crystal	symmetry	case	expt.	method	remark	E_surf [J m-2]
La3Cu4P4O2	I4/mmm	(101) surface, 3.9 Å film	-	HSE06	doubtful: it includes the strain energy of another functional's geometry	1.0
hexagonal Mg5Bi	P-62m	(10-10) surface, thickness t = 19.2 Å	-	rMS-RPBEl	doubtful: it includes the strain energy of another functional's geometry	0.7
tetragonal La2Mn2O3Se2	I4/mmm	(100) surface, thickness t = 8.1 Å	-	HSE06	not the ground state; doubtful: it includes the strain energy of another functional's geometry	1.3
Ti3Nb2Al2	R-3m	(0001) surface, 13.3 Å film	-	HSE06	doubtful: it includes the strain energy of another functional's geometry	2.5
hexagonal BaAu3Bi3	P63/m	(0001) surface, thickness t = 12.0 Å	-	WC	doubtful: it includes the strain energy of another functional's geometry	0.7
monoclinic Co4Ni	C2/m	(100) surface, thickness t = 7.1 Å	-	MACE-MPA-0 (machine-learned potential)	-	2.5
Na	Im-3m	(111) surface, 9.6 Å film	Na (Im-3m): mean surface energy 0.28 J/m²	r2SCAN+D3(BJ)	doubtful: it includes the strain energy of another functional's geometry	0.3
triclinic InGaB2As4	P1	(010) surface, thickness t = 3.7 Å	-	r2SCAN+rVV10	doubtful: it includes the strain energy of another functional's geometry	0.6
CmCl3	P63/m	(0001) surface, 10.3 Å film	-	PBEsol+U	-	0.4
hexagonal Ti5Ta	P-62m	(10-10) surface, thickness t = 13.0 Å	-	EAM (force field)	-	1.4
hexagonal YRu2	P63/mmc	(10-10) surface, thickness t = 13.5 Å	-	MS1	doubtful: it includes the strain energy of another functional's geometry	2.0
monoclinic Mg4In3Ga2	C2/m	(001) surface, thickness t = 8.9 Å	-	vdW-DF-C09	doubtful: it includes the strain energy of another functional's geometry	0.8